Simulation summary

BaB₂HfO₆ in R-3, No. 148 / MACE-MPA-0+D3(BJ) (machine-learned potential) / formation energy -3.20 eV per atom
Ga₂Te₃ in Cm, No. 8 / r2SCAN / highest zone-centre vibration of the computed cell 228.0 cm⁻¹